Simulation summary

| Compound | Symmetry | Functional | Result |
|---|---|---|---|
| orthorhombic ordered Sn0.5Si0.5O2 | #65 | PBE+D3 | frequency of the lowest Γ-point optical mode (negative values denote imaginary frequencies) 136.1 1/cm |
| fluorite-type Al2Au | - | DFT-PBEsol | frequency of the lowest Γ-point optical mode (negative values denote imaginary frequencies) 230.6 1/cm |
| rhombohedral ZrLi2TeO6 | #146 | hybrid DFT (HSE06) | calculated direct gap Eg,dir 5.115 eV |
| chalcopyrite MgSiN2 | #122 | CHGNet 0.3.0 (machine-learned potential) | frequency of the lowest Γ-point optical mode (negative values denote imaginary frequencies) 216.0 1/cm |